Simulation summary

According to r2SCAN meta-GGA, triclinic Cd2Hg2STe3 in #1 (-2% uniaxial strain along [001]) has a volume of 32.6 Å³/atom.
According to DFT (PBEsol), tetragonal HfPt2 in #139 has an elastic constant C13 of 168.9 GPa, an elastic constant C33 of 332.0 GPa, an elastic constant C44 of 76.96 GPa and a Poisson's ratio (Hill average) of 0.396.